Simulation summary

DFT (r2SCAN) run on AlV2Nb (space group No. 123) finished: color coordinate L* = 79, CIELAB red-green coordinate a* = 0.00, b* value = 2, C* (CIELAB color) = 2